At the r²SCAN level, a Ga atom (with a share of the trapped electrons; neighbours O at 1.86, 1.91 and 1.91 Å; nearest metal Zn at 2.49 Å; 1.87 Å from the defect) at an O vacancy (charge 0; the missing O was bonded to 1 Ga and 2 Zn; nearest metals Zn at 1.7 Å, Ga at 1.9 Å, Zn at 2.5 Å, Zn at 3.3 Å and Ga at 3.8 Å) in reduced-density amorphous InGaZnO4 (ρ = 5.53 g cm⁻³) (remark: such values missed their lab check; a learned potential made the glass; it may ionize in a larger cell) shows a C_Q (e²qQ/h) of ⁷¹Ga of -14.7 MHz and an electric field gradient asymmetry parameter of 0.41.